{"compound": "Ba4ZnIn", "space_group": "P4/mmm", "method": "r2SCAN+rVV10", "shear modulus μ [GPa]": 9.4, "Young's modulus [GPa]": 23.5, "Poisson ratio (ν)": 0.25, "crystallographic density D_x [g/cc]": 4.50, "B [GPa]": 15.2, "universal elastic anisotropy (A_U)": 0.42}
{"compound": "Rh10BP4", "space_group": "R-3m, No. 166", "method": "r²SCAN", "absorption cross section per unit volume of a small sphere in water from 400 to 700 nm [μm²/μm³]": 21, "absorption cross section per unit volume of a small sphere in water from 700 to 1350 nm [μm²/μm³]": 5.5}